{"compound": "C12H20N6O2", "space_group": "P-1, triclinic", "method": "r2SCAN+rVV10", "Bader volume averaged over C sites [Å³]": 7.5, "Bader volume averaged over H sites [Å³]": 6.0, "Bader volume averaged over O sites [Å³]": 17.0, "Bader volume averaged over N sites [Å³]": 12.8}